Calculated properties

formula  symmetry  system  functional  remark  result
monoclinic ZrO2  P21/c  Pt on Zr's site, charge -1, spin 1/2, about C1 symmetry  DD-PBE0 on HSE06 geometries  this charge is never the stable one  total net spin on oxygen atoms 0.31 electrons; total net spin on platinum atoms 0.65 electrons; total net spin on zirconium atoms 0.04 electrons
rutile titanium dioxide  P4_2/mnm, no. 136  point defect Os_Ti, charge +1, spin 3/2, about D2h symmetry  PBEsol on HSE06 geometries  -  total net spin on oxygen atoms 1.00 electrons; total net spin on osmium atoms 1.72 electrons; total net spin on titanium atoms 0.28 electrons
antiferrodistortive strontium titanate  -  point defect W_Ti, q = +1, S = 1/2, approximately C1 symmetry  r2SCAN on HSE06 geometries  some of the distortion may be the host's own  total net spin on oxygen atoms 0.10 electrons; total net spin on strontium atoms 0.02 electrons; total net spin on titanium atoms 0.58 electrons; total net spin on tungsten atoms 0.30 electrons
ZnO (zinc oxide)  -  point defect Rh_Zn, defect charge 0, electron spin 3/2, point symmetry close to C_3v  r2SCAN on HSE06 geometries  -  total net spin on oxygen atoms 0.67 electrons; total net spin on rhodium atoms 2.26 electrons; total net spin on zinc atoms 0.07 electrons